Computed values

zinc sulfide (P6<sub>3</sub>/mmc) / GGA-PBE / energy relative to the P3m1 phase: 338.2 meV per atom